Computed values

HSEsol predicts that Ta2NbWGe2Si6 in I4mm, No. 107 (remark: doubtful) has a formation energy referenced to the P4mm phases of TaWGeSi3 and TaNbGeSi3 of -2.121 meV per atom.